{"compound": "Zn₄SSeTe₂", "space_group": "I-42m", "method": "PET-MAD-S 1.6 (machine-learned potential)", "remark": "without LO-TO splitting", "highest zone-center phonon [cm-1]": 273}
{"compound": "CuNb₆AsP", "space_group": "P-6", "method": "DFT-PBEsol", "density of states within about 0.2 eV of the Fermi level [states/eV per atom]": 0.882}